First-principles data

Task: estimate the DFT-LDA result for WHfS4 (P-6m2) (remark: doubtful: it includes the strain energy of another functional's geometry).
Answer: formation energy -1.18 eV/atom

Task: estimate the HSE result for Hf2IrRh (Fm-3m) (remark: doubtful: it includes the strain energy of another functional's geometry).
Answer: formation energy -1.01 eV/atom

Q: What does PET-MAD-S 1.6 (machine-learned potential) give for Al3GaN3P (Cm)?
A: The formation energy is -0.94 eV/atom.

Q: What does PET-OMat-S (machine-learned potential) give for ScGaAl2N4 (Cmmm)?
A: The formation energy is -1.04 eV/atom.

Task: estimate the TPSS result for SrCa3Rh6Mg2 (R3m) (remark: doubtful: it includes the strain energy of another functional's geometry).
Answer: formation energy -0.29 eV/atom

Task: estimate the GGA-PBEsol result for Sc2HfPt3 (Immm).
Answer: formation energy -1.17 eV/atom

Q: What does r²SCAN give for FrCsTiCl6 (F-43m)?
A: The formation energy is -2.15 eV/atom.

Q: What does GGA-PBEsol give for CaCu2As2 (P-3m1)?
A: The formation energy is -0.42 eV/atom.

When MoB2 (phase not stated) is measured, the formation enthalpy is -23 kcal/mol (298 K).
Task: estimate the vdW-DF3-opt2 result for MoB2 (I4_1/amd).
Answer: formation energy -0.30 eV/atom

Q: What does DFT-LDA give for Sr2Sb2O7 weberite (remark: doubtful: it includes the strain energy of another functional's geometry)?
A: The formation energy is -2.53 eV/atom.

Task: estimate the AM05 result for Ba2PdCu (Amm2).
Answer: formation energy -0.22 eV/atom

Task: estimate the SevenNet-l3i5 (machine-learned potential) result for Sb2O2S (C2/c) (remark: doubtful: it relaxed to a cell whose proportions differ from the given one's by over 8%).
Answer: formation energy -0.88 eV/atom

Task: estimate the r²SCAN result for ordered Li3Sb0.25As0.75 (Pm-3m).
Answer: formation energy -0.79 eV/atom

Q: What does GGA-PBEsol give for Cs2PtCl2Br2 (Pmm2)?
A: The formation energy is -1.36 eV/atom.

Q: What does DFT-LDA give for InGa3P2As2 (P3m1) (remark: doubtful: it includes the strain energy of another functional's geometry)?
A: The formation energy is -0.27 eV/atom.

Task: estimate the r²SCAN result for Zn2CdAl2Se6 (P1).
Answer: formation energy -0.90 eV/atom